Computed values

Within r²SCAN+D3(BJ), the Au_{Sn} defect (site 1 of 7) in CdSn₇O₈ in P4mm, no. 99 (1 out of 14) (remark: doubtful: the cells may differ in a second way, such as a distortion that only some of them made, so their differences needn't come from the stated change) is found to have a DOS within ~0.4 eV of EF of 0.085 states/eV per atom. Within PBEsol, Sr₂Pt₄PdGa₃ in P-4m2, no. 115 is found to have a DOS within ~0.4 eV of EF of 0.424 states/eV per atom. The neutral Gaᵢ defect in Ba₃CaGa₃ in P6₃/mmc, no. 194 (simulation box of 42 atoms) was studied in mBEEF, where its DOS within ~0.4 eV of EF equals 0.571 states/eV per atom. Within HSE06, Bi substituting for As (next to 6 Nb) in TaNbCAs in P-6m2 (1 in 8) is found to have a DOS within ~0.4 eV of EF of 0.290 states/eV per atom. Within r²SCAN+SOC, Zr₅NbB₅ in C2/m, no. 12 is found to have a DOS within ~0.4 eV of EF of 0.469 states/eV per atom. The Zn_{Mn} defect in YMnGe in Pnma, no. 62 (1 out of 8) was studied in PBEsol, where its DOS within ~0.4 eV of EF equals 0.749 states/eV per atom, its spin polarisation in the vicinity of the Fermi level equals -4.23 %, its total magnetization of the cell equals 3.117 μ_B and its maximum local spin moment equals 3.146 μ_B. P substituting for Se (6-fold site) in Nb3Se4 in P63/m (1 in 24) was studied in r²SCAN+SOC, where its DOS within ~0.4 eV of EF equals 0.421 states/eV per atom. Within r²SCAN-L, Hf₆NbC₇ in R-3m, no. 166 is found to have a DOS within ~0.4 eV of EF of 0.187 states/eV per atom. A neutral Zn vacancy in Ti3ZnN2 in P63/mmc (48-atom cell) was studied in HSE06, where its DOS within ~0.4 eV of EF equals 0.405 states/eV per atom. Within PBEsol, the neutral V_{Pt} defect (site 3 of 5) in Mg₃Pt₁₂Ge in P4/mmm, no. 123 (simulation box of 32 atoms) is found to have a DOS within ~0.4 eV of EF of 0.681 states/eV per atom. Within HSE06, K₃ZrNb₂O₉ in P-3m1, no. 164 is found to have a DOS within ~0.4 eV of EF of 0.342 states/eV per atom. Within HSE06, the Ni_{Zn} defect in Zn₂AlTe₄ in P-42m, no. 111 (1 out of 8) is found to have a DOS within ~0.4 eV of EF of 0.388 states/eV per atom. The Ti_{Nb} defect in ordered Ta₀.₅Nb₀.₅W in F-43m, no. 216 (1 out of 8) was studied in HISS, where its DOS within ~0.4 eV of EF equals 0.630 states/eV per atom. Within HSEsol, a neutral Nb vacancy in Ti5NbAl2C4 in P3m1 (48-atom cell) is found to have a DOS within ~0.4 eV of EF of 0.255 states/eV per atom. Within LDA, ordered Hf₀.₂₅Zr₀.₂₅Ti₀.₅NbGe in Amm2, no. 38 is found to have a DOS within ~0.4 eV of EF of 0.568 states/eV per atom. A neutral Ni vacancy in La2RhNiB2N2 in P-4m2 (32-atom cell) was studied in HSE06, where its DOS within ~0.4 eV of EF equals 0.265 states/eV per atom.